Simulation summary

Crystal & Symmetry & Functional & Result \\
\hline
Pr2Co15Ga2 & #166 & DFT (r2SCAN) & shortest Co–Co bond length 2.38 Å; first-neighbor distance r(Co–Ga) 2.55 Å; first-neighbor distance r(Pr–Co) 2.94 Å \\
UOICl & #160 & r²SCAN+rVV10 & first-neighbor distance r(U–O) 2.27 Å; first-neighbor distance r(U–Cl) 2.93 Å; first-neighbor distance r(O–I) 3.25 Å \\
TaPdAl2 & P4/mmm & DFT (r2SCAN) & first-neighbor distance r(Pd–Al) 2.63 Å; first-neighbor distance r(Ta–Al) 2.87 Å \\
Y6BiSb3As2 & C2/m & r²SCAN+rVV10 & first-neighbor distance r(Y–As) 2.93 Å; first-neighbor distance r(Y–Sb) 3.01 Å; first-neighbor distance r(Y–Bi) 3.07 Å \\
C12H18MoN4O4 & #9 & r²SCAN+rVV10 & first-neighbor distance r(H–C) 1.08 Å; first-neighbor distance r(N–C) 1.33 Å; shortest N–N bond length 1.34 Å; first-neighbor distance r(C–O) 1.40 Å; first-neighbor distance r(Mo–O) 1.71 Å \\
Ca5Ti2N6 & #15 & DFT (r2SCAN) & first-neighbor distance r(Ti–N) 1.88 Å; first-neighbor distance r(Ca–N) 2.37 Å \\
CsGdZnO3 & #63 & DFT (r2SCAN) & first-neighbor distance r(Zn–O) 1.90 Å; first-neighbor distance r(Gd–O) 2.34 Å; first-neighbor distance r(Cs–O) 3.18 Å \\
Np6PuO12 & P-1 & r²SCAN+U & first-neighbor distance r(Np–O) 2.26 Å; first-neighbor distance r(Pu–O) 2.32 Å \\
Y3Cu4Ge2Si2 & #71 & DFT (r2SCAN) & first-neighbor distance r(Cu–Si) 2.39 Å; first-neighbor distance r(Cu–Ge) 2.54 Å; first-neighbor distance r(Y–Si) 2.95 Å; first-neighbor distance r(Y–Cu) 2.96 Å \\
tetragonal TaNi3 & - & DFT (r2SCAN) & shortest Ni–Ni bond length 2.54 Å; first-neighbor distance r(Ta–Ni) 2.54 Å \\
Ca2LaYTe4 & #10 & r²SCAN+rVV10 & first-neighbor distance r(Ca–Te) 3.10 Å; first-neighbor distance r(Y–Te) 3.13 Å; first-neighbor distance r(La–Te) 3.21 Å \\
Zn2InBi2 & I4/mmm & r²SCAN+rVV10 & first-neighbor distance r(Zn–Bi) 2.82 Å; first-neighbor distance r(In–Bi) 3.48 Å \\
KHgF & #129 & r²SCAN+rVV10 & first-neighbor distance r(K–F) 2.59 Å; first-neighbor distance r(Hg–F) 2.93 Å \\
Lu2Ni12As7 & P-6 & DFT (r2SCAN) & first-neighbor distance r(Ni–As) 2.25 Å; first-neighbor distance r(Lu–As) 2.92 Å \\
Sc3Ni2Ga9 & #71 & DFT (r2SCAN) & first-neighbor distance r(Ni–Ga) 2.43 Å; shortest Ga–Ga bond length 2.46 Å; first-neighbor distance r(Sc–Ni) 2.91 Å; first-neighbor distance r(Sc–Ga) 2.94 Å \\
ordered LaRh2Sb0.5As1.5 & #115 & DFT (r2SCAN) & first-neighbor distance r(Rh–As) 2.44 Å; first-neighbor distance r(Rh–Sb) 2.56 Å; first-neighbor distance r(La–As) 3.30 Å \\
Ac2SeSF2 & P-3m1 & DFT (r2SCAN) & first-neighbor distance r(Ac–F) 2.51 Å; first-neighbor distance r(S–F) 3.18 Å; first-neighbor distance r(Ac–Se) 3.29 Å \\
Rb2NiOsO6 & #164 & r²SCAN+U & first-neighbor distance r(Os–O) 1.86 Å; first-neighbor distance r(Ni–O) 2.04 Å; first-neighbor distance r(Rb–O) 3.05 Å \\
ordered Rb0.5K0.5CaAs & #99 & r²SCAN+rVV10 & first-neighbor distance r(Ca–As) 2.94 Å; first-neighbor distance r(K–As) 3.37 Å; first-neighbor distance r(Rb–As) 3.40 Å \\
NaAgCa2Br6 & #146 & r²SCAN+rVV10 & first-neighbor distance r(Ag–Br) 2.81 Å; first-neighbor distance r(Na–Br) 2.85 Å; first-neighbor distance r(Ca–Br) 2.86 Å \\
AcHg2Al2 & #129 & DFT (r2SCAN) & first-neighbor distance r(Hg–Al) 2.64 Å; first-neighbor distance r(Ac–Al) 3.51 Å \\
Cs3AcO3 & #74 & r²SCAN+rVV10 & first-neighbor distance r(Ac–O) 2.37 Å; first-neighbor distance r(Cs–O) 2.85 Å \\
RbNdMnTe3 & Cmcm & r²SCAN+rVV10 & first-neighbor distance r(Mn–Te) 2.70 Å; first-neighbor distance r(Nd–Te) 3.16 Å; first-neighbor distance r(Rb–Te) 3.65 Å \\
RbSr2Cr2F11 & #139 & r²SCAN+U & first-neighbor distance r(Cr–F) 1.88 Å; first-neighbor distance r(Sr–F) 2.64 Å; first-neighbor distance r(Rb–F) 2.98 Å \\
C12H11Cl2MnN5O & Cc & r²SCAN+rVV10 & first-neighbor distance r(Mn–Cl) 2.31 Å \\
CsPdAlF6 & #62 & DFT (r2SCAN) & first-neighbor distance r(Al–F) 1.80 Å; first-neighbor distance r(Pd–F) 2.14 Å; first-neighbor distance r(Cs–F) 3.00 Å \\
Lu6SeO12 & #148 & DFT (r2SCAN) & first-neighbor distance r(Se–O) 1.84 Å; first-neighbor distance r(Lu–O) 2.13 Å \\
Li2Cu5Si4O14 & #2 & DFT (r2SCAN) & first-neighbor distance r(Si–O) 1.60 Å; first-neighbor distance r(Cu–O) 1.88 Å; first-neighbor distance r(Li–O) 1.95 Å \\
LaNi2Au & #51 & DFT (r2SCAN) & shortest Ni–Ni bond length 2.45 Å; first-neighbor distance r(La–Ni) 2.68 Å; first-neighbor distance r(Ni–Au) 2.68 Å \\
LuFe6Sn6 & P6/mmm & DFT (r2SCAN) & shortest Fe–Fe bond length 2.70 Å; first-neighbor distance r(Fe–Sn) 2.70 Å; first-neighbor distance r(Lu–Sn) 2.99 Å \\
HgUCl4 & #15 & r²SCAN+rVV10 & first-neighbor distance r(U–Cl) 2.51 Å; first-neighbor distance r(Hg–Cl) 3.61 Å \\
ordered Mg0.25Zn0.75Al3 & #123 & DFT (r2SCAN) & shortest Al–Al bond length 2.81 Å; first-neighbor distance r(Zn–Al) 2.81 Å; first-neighbor distance r(Mg–Al) 2.83 Å \\